Calculated properties

[r²SCAN+rVV10] C24H24MnN6O10 (P-1): effective electron mass at 9° to the [011] direction = 1.6 m0, effective electron mass at 5° to the [01−1] direction = 3.8 m0, electron effective mass at 6° from the normal to the bc plane = 12 m0
[r²SCAN+rVV10] orthorhombic MgSb2 (Immm), 121Sb Mössbauer resonance: mean IS (vs. InSb) = -1.81 mm/s